| formula | symmetry | method | enthalpy of formation [eV atom⁻¹] |
|---|---|---|---|
| GeSi2O6 | C2 | DFT-r2SCAN | -2.62 |